Computed values

Compound & System & Functional & Remark & Result \\
\hline
NH2/H-terminated Si(100)-(2×1) (one of each per dimer, all NH2 on the same side of the dimer row) & reaction N-H* + Hf(NEtMe)4 → N-Hf(NEtMe)3* + HNEtMe (Hf(NEtMe)4 = tetrakis(ethylmethylamido)hafnium), surface cell area 1.18 nm², p = 10 Pa & transition-state theory on optB88-vdW//r2SCAN+rVV10 & r2SCAN+rVV10 missed its lab check on sticking probabilities; crowded by its periodic images & Arrhenius activation energy of the surface reaction starting from the adsorbed state at 250 °C 0.25 eV; lg(k/s⁻¹) for the reaction starting from the adsorbed state, 250 °C 9.8; decadic logarithm of the reverse reaction rate constant, k in s⁻¹, at 250 °C 8.7; decadic logarithm of the reaction probability per incident molecule at 250 °C -0.8 \\
methylated amorphous SiO2 (a model of SiOCH), with 2.8 Si-CH3 and 1.4 OH per nm² & reaction [C7H17NO2Si]H* + Ru(EtCp)2 → [C7H17NO2Si]Ru(EtCp)* + EtCpH (Ru(EtCp)2 = bis(ethylcyclopentadienyl)ruthenium) at a full inhibitor layer of (3-aminopropyl)triethoxysilane (bound by APTES + H* → SiC7H18NO2* + C2H6O; 0.7 per nm²), 1.45 nm² cell, gas at 10 Pa & transition-state theory on HSE06-D3(BJ)//r2SCAN+rVV10 & not checked against measurements; an unconfirmed saddle; one patch of a glass that a learned potential made; the slab may have a lower form; with estimated vibrations & Arrhenius activation energy of the surface reaction starting from the adsorbed state at 250 °C 2.41 eV; lg(k/s⁻¹) for the reaction starting from the adsorbed state, 250 °C -10.0; decadic logarithm of the reaction probability per incident molecule at 250 °C -21.7 \\
Ru(0001) (clean surface) & reaction C5H9O2* + H2 → tBuCOOH + H* at a full inhibitor layer of pivalic acid (bound by tBuCOOH → C5H9O2* + ½ H2; 3.8 per nm²), surface cell area 1.57 nm², p = 10 Pa & transition-state theory on rev-vdW-DF2//r2SCAN+rVV10 & r2SCAN+rVV10 missed its lab check on layers' densities and losses; a bond of the adsorbed molecule is much longer than in the gas & Arrhenius activation energy of the surface reaction starting from the adsorbed state at 250 °C 0.60 eV; lg(k/s⁻¹) for the reaction starting from the adsorbed state, 250 °C 7.0 \\
disordered RuO2 layer on Ru(0001), with 3.8 OH per nm² (a model of ruthenium's native oxide) & reaction O-H* + Mo(NtBu)2(NMe2)2 → O-Mo(NtBu)2(NMe2)* + HNMe2 (Mo(NtBu)2(NMe2)2 = bis(tert-butylimido)bis(dimethylamido)molybdenum), surface cell area 1.57 nm², p = 10 Pa & transition-state theory on r2SCAN+rVV10 & this method missed its lab check on sticking probabilities; a lower path may exist; includes a change of the surface's moments; one patch of a glass that a learned potential made & Arrhenius activation energy of the surface reaction starting from the adsorbed state at 250 °C 0.70 eV; lg(A/s⁻¹) for the forward reaction of the adsorbed reactant, T = 250 °C 12.8; lg(k/s⁻¹) for the reaction starting from the adsorbed state, 250 °C 6.0 \\
amorphous Si3N4 with 4.3 NH2 and 4.3 NH per 100 Å² of surface & reaction N-H* + Ru(tmm)(CO)3 → N-Ru(CO)3(tmm·H)* (Ru(tmm)(CO)3 = tricarbonyl(trimethylenemethane)ruthenium) at a full inhibitor layer of pinacolborane (bound by HBpin + H* → BC6H12O2* + H2; 1.7 per nm²), less one molecule per cell,, surface cell area 1.16 nm², p = 10 Pa & transition-state theory on HSE06-D3(BJ)//r2SCAN+rVV10 & not checked against measurements; its edge-sharing tetrahedra may be unusually reactive; one patch of a glass that a learned potential made; the slab has a lower form; with estimated vibrations & Arrhenius activation energy of the surface reaction starting from the adsorbed state at 250 °C 1.22 eV; lg(k/s⁻¹) for the reaction starting from the adsorbed state, 250 °C 1.4; decadic logarithm of the reverse reaction rate constant, k in s⁻¹, at 250 °C 7.7; log10 of the one-way (forward) rate per site in s⁻¹ at 250 °C, with no reverse reaction -4.6 \\
Ir(111) (clean surface) & reaction Ru(EtCp)2 → Ru(EtCp)* + EtCp* (Ru(EtCp)2 = bis(ethylcyclopentadienyl)ruthenium) at a full inhibitor layer of (dimethylamino)trimethylsilane (bound by SiMe3(NMe2) → SiC5H14N* + ½ H2; 1.9 per nm²), less one molecule per cell,, surface cell area 1.59 nm², p = 10 Pa & transition-state theory on rev-vdW-DF2//r2SCAN+rVV10 & not checked against measurements; from a constrained structure, not a true saddle; with estimated vibrations & Arrhenius activation energy of the surface reaction starting from the adsorbed state at 250 °C 0.26 eV; lg(k/s⁻¹) for the reaction starting from the adsorbed state, 250 °C 10.2; decadic logarithm of the reverse reaction rate constant, k in s⁻¹, at 250 °C 6.1; log10 of the one-way (forward) rate per site in s⁻¹ at 250 °C, with no reverse reaction 4.1 \\
Co(0001) (clean surface) & reaction Ru(acac)3 → Ru(acac)2* + acac* (Ru(acac)3 = tris(acetylacetonato)ruthenium), surface cell area 1.47 nm², p = 10 Pa & transition-state theory on optB88-vdW//r2SCAN+rVV10 & r2SCAN+rVV10 missed its lab check on sticking probabilities; crowded by its periodic images; from a constrained structure, not a true saddle; the adsorbed molecule has a nearly broken bond; with estimated vibrations & Arrhenius activation energy of the surface reaction starting from the adsorbed state at 250 °C 0.46 eV; lg(k/s⁻¹) for the reaction starting from the adsorbed state, 250 °C 7.2; log10 of the one-way (forward) rate per site in s⁻¹ at 250 °C, with no reverse reaction 4.1 \\
Rh(111) (clean surface) & reaction Ru(EtCp)2 → C14H17Ru* + H* (by C-H scission; Ru(EtCp)2 = bis(ethylcyclopentadienyl)ruthenium) at a full inhibitor layer of (dimethylamino)trimethylsilane (bound by SiMe3(NMe2) → SiC5H14N* + ½ H2; 2.0 per nm²), less one molecule per cell,, surface cell area 0.99 nm², p = 10 Pa & transition-state theory on optB88-vdW//r2SCAN+rVV10 & not checked against measurements; crowded by its periodic images; its electronic state is in doubt; r2SCAN+rVV10's magnetism here may be an artefact; with estimated vibrations & Arrhenius activation energy of the surface reaction starting from the adsorbed state at 250 °C 0.67 eV; lg(k/s⁻¹) for the reaction starting from the adsorbed state, 250 °C 6.5 \\
clean (100) surface of TiN & reaction [C3H3N2]* + Ru(EtCp)2 → EtCp* + [C3H3N2]Ru(EtCp)* (Ru(EtCp)2 = bis(ethylcyclopentadienyl)ruthenium) at a full inhibitor layer of imidazole (bound by imidazole → C3H3N2* + ½ H2; 3.9 per nm²), less one molecule per cell,, surface cell area 1.78 nm², p = 10 Pa & transition-state theory on optB88-vdW//r2SCAN+rVV10 & not checked against measurements; a lower path may exist; from a constrained structure, not a true saddle; the constraint may raise the top; with estimated vibrations & Arrhenius activation energy of the surface reaction starting from the adsorbed state at 250 °C 1.63 eV; lg(k/s⁻¹) for the reaction starting from the adsorbed state, 250 °C -2.7; decadic logarithm of the reverse reaction rate constant, k in s⁻¹, at 250 °C 9.0; log10 of the one-way (forward) rate per site in s⁻¹ at 250 °C, with no reverse reaction -2.7 \\
amorphous Ta2O5 with 4.7 OH per nm², carrying the product of Ru(chd)(CO)3 → Ru(chd)(CO)2* + CO & reaction Ru(chd)(CO)2* + H2 → Ru(chd)(CO)2(H2) (which leaves the surface), 1.27 nm² cell, gas at 10 Pa & transition-state theory on r2SCAN+rVV10 & not checked against measurements; one patch of a glass that a learned potential made; the precursor's own reaction is doubtful; the saddle may be that of another motion; the slab has a lower form & Arrhenius activation energy of the surface reaction starting from the adsorbed state at 250 °C 0.59 eV; lg(A/s⁻¹) for the forward reaction of the adsorbed reactant, T = 250 °C 12.2; lg(k/s⁻¹) for the reaction starting from the adsorbed state, 250 °C 6.6; decadic logarithm of the reverse reaction rate constant, k in s⁻¹, at 250 °C 8.0; decadic logarithm of the reaction probability per incident molecule at 250 °C -6.1 \\
W(110) with a (2×1) array of threefold-coordinated O adatoms at a coverage of 0.5 ML & reaction Mo(CO)6 → Mo(CO)5* + CO*, surface cell area 1.13 nm², p = 10 Pa & transition-state theory on r2SCAN+rVV10 & this method missed its lab check on sticking probabilities; a bond of the adsorbed molecule is much longer than in the gas & Arrhenius activation energy of the surface reaction starting from the adsorbed state at 250 °C 0.24 eV; lg(A/s⁻¹) for the forward reaction of the adsorbed reactant, T = 250 °C 12.3; lg(k/s⁻¹) for the reaction starting from the adsorbed state, 250 °C 9.9; log10 of the one-way (forward) rate per site in s⁻¹ at 250 °C, with no reverse reaction 4.1 \\
bare cubic TaN(100), distorted & reaction MoO2Cl2 → MoOCl2* + O* at a full inhibitor layer of pyridine (bound by pyridine → C5H4N* + ½ H2; 5.2 per nm²), surface cell area 1.54 nm², p = 10 Pa & transition-state theory on rev-vdW-DF2//r2SCAN+rVV10 & not checked against measurements; the adsorbed precursor is ionized, so this holds only at about one per cell; the ideal slab's distortion is peculiar to this cell; the reference layer relaxed to a lower form; with estimated vibrations & Arrhenius activation energy of the surface reaction starting from the adsorbed state at 400 °C 1.89 eV; lg(k/s⁻¹) for the reaction starting from the adsorbed state, 400 °C -4.2; log10 of the one-way (forward) rate per site in s⁻¹ at 400 °C, with no reverse reaction -9.9 \\